Calculated properties

Crystal; Case; Method; Remark; Result
(21-30)-oriented 180° domain wall in Al0.796Sc0.204N with the wurtzite structure; IDB* model, kink interval 2½ cells, step mechanism: kink motion, random configurations: 1, sites: 216; r2SCAN+rVV10; -; "mean bond length of Al (inside a domain) 1.903 Å; mean bond length of Sc (inside a domain) 2.060 Å; mean bond length of Al (at the wall) 1.900 Å; mean bond length of Sc (at the wall) 2.059 Å"
(Al, Ta) co-doped anatase TiO2 (4 Al_Ti + 4 Ta_Ti in 8 f.u.); most stable of the configurations tested, unstressed P2/c structure; r2SCAN+rVV10; not checked against measurements; "mean bond length of Al 1.911 Å; shortest bond of Al 1.863 Å; effective coordination number of Al 5.9; largest displacement of Al from its ideal site 0.04 Å; mean bond length of Ta 1.969 Å; shortest bond of Ta 1.905 Å"